Simulation summary

With DFT (r2SCAN), we obtain for orthorhombic Pd4Ho3Ge4 (Immm) an electrons per atom (filled shells, Ho 5d) of 2.1, a band centre from the Fermi level (filled shells, Ho 5d) of -2.74 eV, an electrons per atom (filled shells, Pd 4d) of 9.2, a band centre from the Fermi level (filled shells, Pd 4d) of -3.59 eV, an electrons per atom (filled shells, Ge 4s) of 1.3 and a band centre from the Fermi level (filled shells, Ge 4s) of -9.05 eV.